Crystal; System; Method; Remark; Result
NH3 on alpha-Al2O3(0001) bearing 5.1 singly coordinated OH and 5.1 bridging OH per nm²; coverage 0.73 per nm², intact; r²SCAN+rVV10; "at best metastable, as a reacted form is lower in r2SCAN+rVV10; a bond of the surface opens"; "net atoms-in-molecules (Bader) charge on the adsorbate 0.03 e; vacuum level shift ΔE_vac due to adsorption -0.98 eV"
adsorbed SiH2Br2 on alpha-cristobalite SiO2(101), 4.9 single SiOH/nm²; coverage 0.61 per nm², intact; r²SCAN+rVV10; -; "net atoms-in-molecules (Bader) charge on the adsorbate 0.04 e; vacuum level shift ΔE_vac due to adsorption -0.21 eV"
CH3CH(C)NCHCNC adsorbed on Ni(111); -; rev-vdW-DF2; -; "net QTAIM charge on the adsorbate -1.24 e; change in work function due to adsorption of one adsorbate per 0.85 nm² -0.79 eV; highest unscaled harmonic adsorbate frequency ω_max 3024 cm-1"
N2H4 adsorbed on Br-precovered Mo(110) with 6.2 Br atoms per nm²; 1.12 nm² cell; rev-vdW-DF2; -; "net QTAIM charge on the adsorbate 0.10 e; ΔWF on adsorption -0.47 eV; highest unscaled harmonic adsorbate frequency ω_max 3362 cm-1"
SiHF2 adsorbed on Ni/Si-terminated NiSi(111); -; rev-vdW-DF2; -; "net QTAIM charge on the adsorbate -0.10 e; change in work function due to adsorption of one adsorbate per 1.16 nm² 0.31 eV; highest unscaled harmonic adsorbate frequency ω_max 2159 cm-1"
SiHI2 on Ru/Si-terminated RuSi(110) (CsCl prototype); -; rev-vdW-DF2; -; "net QTAIM charge on the adsorbate 0.06 e; change in work function due to adsorption of one adsorbate per 0.97 nm² -0.42 eV; highest unscaled harmonic adsorbate frequency ω_max 2088 cm-1"
BF3 on clean Cu2O(111); coverage 0.81 per nm², intact; r²SCAN+rVV10; -; "net atoms-in-molecules (Bader) charge on the adsorbate -0.03 e; vacuum level shift ΔE_vac due to adsorption 0.73 eV"
NiCl adsorbed on Ni-terminated δ-Ni2Si(100) (axes b < a < c); -; rev-vdW-DF2; -; "net QTAIM charge on the adsorbate -0.46 e; change in work function due to adsorption of one adsorbate per 1.05 nm² 0.08 eV; highest unscaled harmonic adsorbate frequency ω_max 285 cm-1"
trifluoroacetylacetone (enol) adsorbed on bare CoSi2(111), ending in a Si-Co-Si trilayer; coverage 0.91 per nm², intact; r²SCAN+rVV10; distant slab atoms move, so it may depend on the cell's size; "net atoms-in-molecules (Bader) charge on the adsorbate -1.42 e; adsorbate-induced work-function shift, Δφ -0.73 eV"
Ru(CH3C(CH)C(CH2)CH3)(CO)3 surface species on the (10-11) facet of Ru; -; rev-vdW-DF2; some starts fell apart, so it may be short-lived; "net QTAIM charge on the adsorbate -1.35 e; change in work function due to adsorption of one adsorbate per 1.59 nm² -0.07 eV; highest unscaled harmonic adsorbate frequency ω_max 3054 cm-1"
H2S on clean InP(110); coverage 0.68 per nm², intact; r²SCAN+rVV10; -; "net atoms-in-molecules (Bader) charge on the adsorbate 0.03 e; vacuum level shift ΔE_vac due to adsorption -0.13 eV"
Co(PF2) adsorbed on the Al/Co termination of CoAl(110); -; rev-vdW-DF2; -; "net QTAIM charge on the adsorbate -0.92 e; change in work function due to adsorption of one adsorbate per 0.91 nm² 0.01 eV; highest unscaled harmonic adsorbate frequency ω_max 751 cm-1"
AlCl3 adsorbed on β-Si3N4(0001) with 6.0 Si-H and 6.0 NH per nm²; coverage 0.67 per nm², intact; r²SCAN+rVV10; -; "net atoms-in-molecules (Bader) charge on the adsorbate 0.00 e; vacuum level shift ΔE_vac due to adsorption 1.15 eV"
BBB(ads) on Ir(211); -; rev-vdW-DF2; -; "net QTAIM charge on the adsorbate 0.28 e; change in work function due to adsorption of one adsorbate per 1.09 nm² 0.06 eV; highest unscaled harmonic adsorbate frequency ω_max 1082 cm-1"
atomic Cl on bare m-ZrO2 (-111); coverage 0.75 per nm²; r²SCAN+rVV10; -; "net atoms-in-molecules (Bader) charge on the adsorbate -0.71 e; vacuum level shift ΔE_vac due to adsorption 0.29 eV; absolute Hirshfeld spin moment of the adsorbate 0.00 Bohr magnetons"
atomic H adsorbed on amorphous HfO2 with 6.7 F per nm²; coverage 0.84 per nm²; r²SCAN+rVV10; "one small patch, and a learned potential made the glass; the surface is metastable, as it has a lower form"; "net atoms-in-molecules (Bader) charge on the adsorbate 0.60 e; vacuum level shift ΔE_vac due to adsorption -0.32 eV; absolute Hirshfeld spin moment of the adsorbate 0.00 Bohr magnetons"
CCHCHCCHCO(ads) on Rh(211); -; rev-vdW-DF2; -; "net QTAIM charge on the adsorbate -0.98 e; change in work function due to adsorption of one adsorbate per 1.07 nm² -0.39 eV; highest unscaled harmonic adsorbate frequency ω_max 3013 cm-1"
atomic N adsorbed on θ-TaN(0001), with a full layer of NH in the places of the next N; coverage 1.12 per nm²; r²SCAN+rVV10; "an idealized termination; a bond of the surface opens"; "net atoms-in-molecules (Bader) charge on the adsorbate -0.89 e; adsorbate-induced work-function shift, Δφ 0.27 eV; absolute Hirshfeld spin moment of the adsorbate 0.00 Bohr magnetons"
SiCl4 on 2×1-reconstructed Si0.5Ge0.5(100) with both atoms of each dimer capped by one H; coverage 0.82 per nm², intact; r²SCAN+rVV10; one random arrangement of the alloy; "net atoms-in-molecules (Bader) charge on the adsorbate -0.02 e; vacuum level shift ΔE_vac due to adsorption -0.03 eV"
Ni(CH2CHCH) adsorbed on Al/Ni-terminated NiAl(110) precovered with 6.4 Al(CH3) per nm²; 0.94 nm² cell; rev-vdW-DF2; "the layer rearranges into a higher form than its reference, and a lower one may exist; an adsorbed state may be short-lived"; "net QTAIM charge on the adsorbate -2.10 e; ΔWF on adsorption -0.04 eV; highest unscaled harmonic adsorbate frequency ω_max 3115 cm-1"
CF2 on the hydroxylated (111) surface of cubic bixbyite Y2O3, 3.1 bridging OH nm⁻²; coverage 0.52 per nm², intact; r²SCAN+rVV10; at best metastable, as a reacted form is lower in r2SCAN+rVV10; "net atoms-in-molecules (Bader) charge on the adsorbate -0.25 e; vacuum level shift ΔE_vac due to adsorption 0.37 eV"
Mo(CH3C(CH2)(CH3)N)((CH3)3CN) adsorbed on Mo/N-terminated β-Mo2N(001); -; rev-vdW-DF2; the program warned about an electronic state; "net QTAIM charge on the adsorbate -1.19 e; change in work function due to adsorption of one adsorbate per 1.62 nm² -0.44 eV; highest unscaled harmonic adsorbate frequency ω_max 3019 cm-1"
BuPO3H2 adsorbed on W(110), with half a layer of O in threefold hollows (2×1); coverage 0.59 per nm², intact; r²SCAN+rVV10; -; "net atoms-in-molecules (Bader) charge on the adsorbate 0.08 e; adsorbate-induced work-function shift, Δφ -0.82 eV"
CCC adsorbed on Si-terminated NbSi2(10-12); -; rev-vdW-DF2; the surface itself rearranges; "net QTAIM charge on the adsorbate -2.57 e; change in work function due to adsorption of one adsorbate per 1.53 nm² -0.10 eV; highest unscaled harmonic adsorbate frequency ω_max 1596 cm-1"
SiH4 on the unhydroxylated, clean rutile SnO2(110) slab; coverage 0.78 per nm², intact; r²SCAN+rVV10; at best metastable, as a reacted form is lower in r2SCAN+rVV10; "net atoms-in-molecules (Bader) charge on the adsorbate 0.10 e; vacuum level shift ΔE_vac due to adsorption -0.51 eV"
star-C4 adsorbed on Si-terminated tetragonal WSi2(112); star-C4: three bare carbon atoms around a fourth; rev-vdW-DF2; the surface itself rearranges; "net QTAIM charge on the adsorbate -4.47 e; change in work function due to adsorption of one adsorbate per 1.24 nm² 0.00 eV; highest unscaled harmonic adsorbate frequency ω_max 1248 cm-1"
N2O adsorbed on freestanding monolayer h-BN; coverage 0.74 per nm², intact; r²SCAN+rVV10; -; "net atoms-in-molecules (Bader) charge on the adsorbate -0.01 e; vacuum level shift ΔE_vac due to adsorption -0.01 eV"
CH3C(CH3)N adsorbed on Si-terminated hexagonal MoSi2(10-11); -; rev-vdW-DF2; -; "net QTAIM charge on the adsorbate -0.75 e; change in work function due to adsorption of one adsorbate per 1.07 nm² -0.96 eV; highest unscaled harmonic adsorbate frequency ω_max 3028 cm-1"
WF6 on clean GaN(10-10); coverage 1.01 per nm², intact; r²SCAN+rVV10; partly dissociated, with a bond stretched by over 18%; "net atoms-in-molecules (Bader) charge on the adsorbate -0.59 e; vacuum level shift ΔE_vac due to adsorption 0.93 eV"
TiBr4 on an otherwise clean Cu(111) surface; coverage 1.14 per nm², intact; r²SCAN+rVV10; -; "net atoms-in-molecules (Bader) charge on the adsorbate -0.50 e; adsorbate-induced work-function shift, Δφ -0.14 eV"
RuO4 adsorbed on bare C54-TiSi2(001); coverage 0.64 per nm², intact; r²SCAN+rVV10; "partly dissociated, with a bond stretched by over 18%; the thin slab distorts; the surface is metastable, as it has a lower form; at best metastable, as a reacted form is lower in r2SCAN+rVV10; a bond of the surface opens; some Bader basins are ill defined"; net atoms-in-molecules (Bader) charge on the adsorbate -4.30 e
(3-aminopropyl)triethoxysilane adsorbed on hydroxylated anatase TiO2(001), with 4.7 terminal OH per nm²; coverage 0.78 per nm², intact; r²SCAN+rVV10; the real surface's reconstruction is left out; "net atoms-in-molecules (Bader) charge on the adsorbate 0.19 e; vacuum level shift ΔE_vac due to adsorption -1.07 eV"